amorphous InGaZnO4, Zn atom (bonded to 4 O; 3.82 Å from the defect) at an O vacancy (charge +2; the missing O was bonded to 3 In and 1 Zn; nearest metals In at 2.2 Å, Zn at 2.3 Å, In at 2.4 Å, In at 2.6 Å and Ga at 3.1 Å) | HSE06 on r²SCAN geometries (remark: such values missed their lab check; a learned potential made the glass) | quadrupole coupling C_Q of ⁶⁷Zn: -20.6 MHz